Simulation summary

Formula; Space group; System; Theory; Remark; Result
m-HfO2; -; Ca–Si complex (Ca_Hf–Si_Hf), minimum-energy configuration at every charge state; DD-r²SCAN; not checked against measurements; "V_rel (q = -2, E_F = VBM) 11.4 Å^3; relaxation volume ΔV_rel of the -2 charge state, Fermi energy at the conduction band edge 8.9 Å^3; dE_f/dε_∥ ((001) biaxial strain, tension positive, charge state -2, E_F = E_VBM) -117 meV/%; strain derivative of the defect formation energy under uniaxial tension along [100], charge state -2, Fermi level at the VBM -205 meV/%"
GaN; -; Li–Zn complex (Li_Ga–Zn_Ga), minimum-energy configuration at every charge state; HSE06; not checked against measurements; "V_rel (q = -1, E_F = VBM) 5.0 Å^3; relaxation volume ΔV_rel of the -1 charge state, Fermi energy at the conduction band edge -1.1 Å^3; dE_f/dε_∥ ((001) biaxial strain, tension positive, charge state -1, E_F = E_VBM) -97 meV/%; dE_f/dε for uniaxial stress ∥ [100] (ε > 0 in tension, q = -1, E_F = E_VBM, min. over orientations) -52 meV/%; upper limit over orientations of the formation energy vs. tensile strain slope, uniaxial stress along [100], charge -1, Fermi energy at the valence band edge -23 meV/%"
α-quartz SiO2; P3_221, No. 154; Ge–Mg complex (Ge_Si–Mg_Si), minimum-energy configuration at every charge state; HSE06; not checked against measurements; "V_rel (q = -2, E_F = VBM) 17.3 Å^3; relaxation volume ΔV_rel of the -2 charge state, Fermi energy at the conduction band edge -16.4 Å^3; dE_f/dε_∥ ((001) biaxial strain, tension positive, charge state -2, E_F = E_VBM) -82 meV/%; dE_f/dε for uniaxial stress ∥ [100] (ε > 0 in tension, q = -2, E_F = E_VBM, min. over orientations) -57 meV/%; upper limit over orientations of the formation energy vs. tensile strain slope, uniaxial stress along [100], charge -2, Fermi energy at the valence band edge -8 meV/%"
zinc-blende BN; -; Si–Si complex (Si_B–Si_B), minimum-energy configuration at every charge state; HSE06; not checked against measurements; "defect relaxation volume for q = 0 14.4 Å^3; lowest (most negative or least positive) strain derivative of the formation energy among defect orientations, (001) biaxial tension, q = 0 -593 meV/%; maximum dE_f/dε over defect orientations for biaxial tensile strain in the (001) plane, charge state 0 -516 meV/%; rate of change of the formation energy with uniaxial-stress tensile strain along [110], q = 0, lowest value over orientations -323 meV/%; strain sensitivity of the defect formation energy under [110] uniaxial tensile stress, signed maximum over orientations (q = 0) -198 meV/%"